Simulation summary

r²SCAN + SOC run on VHfSi (No. 129), r2SCAN-optimized geometry finished: vF (Fermi-surface average) = 4.88 ×10⁵ m/s
LAK run on hcp zinc (No. 194), r2SCAN-optimized geometry finished: vF (Fermi-surface average) = 16.1 ×10⁵ m/s
LAK run on shandite-type In2Rh3S2, r2SCAN-optimized geometry finished: vF (Fermi-surface average) = 4.05 ×10⁵ m/s
r²SCAN + SOC run on GaPdY (No. 62), r2SCAN cell and atomic positions, with c > a > b finished: vF (Fermi-surface average) = 4.56 ×10⁵ m/s
HSE run on CoHf2 (No. 227), r2SCAN-optimized geometry finished: vF (Fermi-surface average) = 2.54 ×10⁵ m/s
HSE run on LuPd2Sn (Fm-3m), r2SCAN structure finished: vF (Fermi-surface average) = 7.81 ×10⁵ m/s
LAK run on Cu2LiP2 (No. 139), r2SCAN-optimized geometry finished: vF (Fermi-surface average) = 8.24 ×10⁵ m/s
HSE run on Zr2Al3 (Fdd2), r2SCAN structure, axes c < a < b finished: vF (Fermi-surface average) = 4.92 ×10⁵ m/s
LAK run on simple cubic antimony, r2SCAN-optimized geometry (remark: without dispersion, so weakly bound layers or chains may lie too far apart; the lattice has imaginary phonons at 295 K in one or more functionals) finished: vF (Fermi-surface average) = 16.9 ×10⁵ m/s
HSE run on RuScSi (No. 189), r2SCAN-optimized geometry finished: vF (Fermi-surface average) = 6.12 ×10⁵ m/s
r²SCAN run on BaNi12B6 (R-3m), r2SCAN structure finished: vF (Fermi-surface average) = 2.85 ×10⁵ m/s
LAK run on Ru6Nb7B8 (No. 175), r2SCAN-optimized geometry finished: vF (Fermi-surface average) = 3.04 ×10⁵ m/s
GGA-PBEsol run on delta-SnAu, r2SCAN-optimized geometry finished: vF (Fermi-surface average) = 12.0 ×10⁵ m/s
HSE run on Al2PdLi (No. 225), r2SCAN-optimized geometry finished: vF (Fermi-surface average) = 12.9 ×10⁵ m/s
GGA-PBEsol run on CoWP (No. 62), r2SCAN cell and atomic positions, with c > a > b finished: vF (Fermi-surface average) = 2.95 ×10⁵ m/s
r²SCAN + SOC run on HfCoP (Pnma), r2SCAN structure, axes b < a < c (remark: its Fermi surface is small, so slight doping could change this greatly) finished: vF (Fermi-surface average) = 2.53 ×10⁵ m/s
LAK run on Rh2BaGe2 (No. 139), r2SCAN-optimized geometry finished: vF (Fermi-surface average) = 6.45 ×10⁵ m/s
r²SCAN run on Al3Pt2 (No. 164), r2SCAN-optimized geometry finished: vF (Fermi-surface average) = 10.8 ×10⁵ m/s
HSE run on Sn2LaLi (No. 63), r²SCAN meta-GGA geometry, axes labelled b, a, c from longest to shortest finished: vF (Fermi-surface average) = 7.94 ×10⁵ m/s
r²SCAN run on Sn2Au7Rb4 (No. 166), r2SCAN-optimized geometry finished: vF (Fermi-surface average) = 5.49 ×10⁵ m/s
r²SCAN + SOC run on Ir3V (No. 221), r2SCAN-optimized geometry finished: vF (Fermi-surface average) = 6.33 ×10⁵ m/s
LAK run on Be12Mo (No. 139), r2SCAN-optimized geometry finished: vF (Fermi-surface average) = 7.61 ×10⁵ m/s
HSE run on InLi2 (No. 63), r²SCAN meta-GGA geometry, axes labelled b, a, c from longest to shortest finished: vF (Fermi-surface average) = 10.2 ×10⁵ m/s
r²SCAN + SOC run on ordered ZrSb0.5P0.5 (No. 194), r2SCAN-optimized geometry finished: vF (Fermi-surface average) = 4.69 ×10⁵ m/s